Crystal; Space group; Theory; Result
cubic N2H8SeBr6; Fm-3m; r2SCAN+rVV10; "first-neighbor distance r(N–H) 1.03 angstrom; first-neighbor distance r(Se–Br) 2.58 angstrom"
hexagonal Al2PtRhTi2; P-6m2; DFT-r2SCAN; "first-neighbor distance r(Pt–Al) 2.55 angstrom; first-neighbor distance r(Rh–Al) 2.55 angstrom; nearest-neighbour spacing d(Ti–Ti) 2.57 angstrom"